[r²SCAN] FeTl3 (space group P42/mnm): density = 11.10 g/cm³, mean distance to the nearest neighbour = 2.751 Å, lattice constant a = 7.068 Å, lattice constant c = 8.009 Å, mean distance from the Tl site to its first shell of neighbours = 2.872 Å